Calculated properties

compound	space group	case	method	remark	calculated band gap Eg [eV]	experiment
Pd2NiAu3Sn6	C2/m	-	OFR2	-	0.00	-
Ag3BiS2Se2	P1	-	mTASK	-	0.00	-
CuAl2AsSe2	F222	-	HSE06	-	1.84	-
Mg4Ga2BiSbN8	Pm	-	WC	-	0.27	-
Co5Ga4Al	P4/mmm	(110) surface, 4.0 Å film	HSE06	-	0.00	-
(100)-oriented CaAg3In surface	I4mm	8.2 Å slab	r²SCAN	-	0.00	-
SrMgZn2	R-3m	-	HSE06	-	0.00	-
(110)-oriented hollandite-type manganese dioxide surface	-	20.6 Å slab	HISS	not the ground state	2.39	bulk MnO2 (α, I4/m): band gap = 1.3 eV